{"compound": "Sc₂GeSe", "space_group": "R3̄m, rhombohedral", "method": "DFT (r2SCAN)", "formation energy per atom [eV atom⁻¹]": -1.44}
{"compound": "Sn2OBr2", "space_group": "C2/m", "method": "rVV10", "formation energy per atom [eV atom⁻¹]": -1.19}
{"compound": "Y2O2ClI", "space_group": "P4mm", "method": "DFT (PBEsol)", "formation energy per atom [eV atom⁻¹]": -3.04}
{"compound": "CdCu₂GeS₃Se", "space_group": "Cm, monoclinic", "method": "DFT (r2SCAN)", "formation energy per atom [eV atom⁻¹]": -0.51}
{"compound": "ScHg₂AgSe₄", "space_group": "I4̄2m, tetragonal", "method": "DFT (LDA)", "formation energy per atom [eV atom⁻¹]": -0.57}
{"compound": "Mg2CdZnO4", "space_group": "R3m", "method": "DFT (LDA)", "remark": "doubtful: it includes the strain energy of another functional's geometry", "formation energy per atom [eV atom⁻¹]": -2.25}
{"compound": "Ta₂SrBa₃Se₉", "space_group": "P3̄m1, trigonal", "method": "DFT (r2SCAN)", "formation energy per atom [eV atom⁻¹]": -1.57}
{"compound": "Zn₄S₂SeTe", "space_group": "I4̄2m, tetragonal", "method": "DFT (LDA)", "formation energy per atom [eV atom⁻¹]": -0.69}